crystal, space group, system, functional, remark, result, lab value
Ge4SSeTe2, Fmm2, -, DFT-HSE06, -, calculated smallest valence-to-conduction band gap at the same k-point 0.412 eV, -
tetragonal PbSn₂Zn₂Te₅, "I4mm, No. 107", -, DFT-PBEsol, -, average volume per atom 28.5 Å³/atom, -
Pb4Cd2Se5Te, P-3m1, -, DFT-PBEsol, doubtful: the gap is so narrow that the bands may be inverted, electron band mass 0.14 m_e, -
1T-platinum disulphide, -, shear strain of +4.5% between the [112̄0] and [0001] directions, TASK, -, calculated E_gap 1.00 eV, unstrained PtS2 (P-3m1): band gap 0.95 eV (layer-type structure)
trigonal ScBi₃Sb₂Te₉, "P3m1, No. 156", -, DFT (LDA), -, average volume per atom 31.4 Å³/atom, -
monoclinic Ba₄Al₂Ge₂AsP, "Pm, No. 6", -, DFT-PBEsol, doubtful: two programs disagree under PBEsol, calculated E_gap 0.08 eV, -
monoclinic C₁₈H₁₀Se₂, "P2₁/c, No. 14", -, HSE06+D3(BJ), -, calculated E_gap 2.92 eV, -
cubic Na₂LiFeH₆, "Fm3̄m, No. 225", -, LDA (VWN), "doubtful: the run may have ended in a false, metastable or unconverged electronic or spin state", net spin moment 0.00 μB per atom, -